When O3-nickel(IV) oxide is calculated with mBJ, the calculated direct gap Eg,dir is 2.341 eV. When O4 Si1 W1 (P4̄2₁m) is calculated with CHGNet 0.3.0 (machine-learned potential), the average volume per atom is 10 Å3/atom. We ran PET-OMat-S (machine-learned potential) on double perovskite Ba₂CaTeO₆ and found that its Voigt–Reuss–Hill shear modulus is 62.80 GPa, its E_VRH is 156.8 GPa, its elastic stiffness constant C11 is 198.2 GPa, its elastic stiffness constant C12 is 56.57 GPa, its elastic stiffness constant C44 is 57.95 GPa and its νH is 0.248. When SiGe (P3m1) (+1% uniaxial strain along [0001]) is calculated with Tersoff (force field), the lowest optical-branch frequency at the BZ center (negative for an imaginary mode) is 105.0 cm-1. When HfZrNb3N5 (Imm2) is calculated with PET-OMat-S (machine-learned potential), the lowest optical-branch frequency at the BZ center (negative for an imaginary mode) is -154.6 cm-1. We ran GFN1-xTB (tight binding) on Al1 Ga3 N4 (Cm) and found that its average volume per atom is 13 Å3/atom. We ran r2SCAN on cubic Rb₃Bi (Fm3̄m) (uniaxially strained by +1.6% along [110]) and found that its average volume per atom is 46 Å3/atom. We ran r2SCAN on Cd3 Pb1 Se4 (R3m) and found that its effective mass of electrons is 0.24 m0.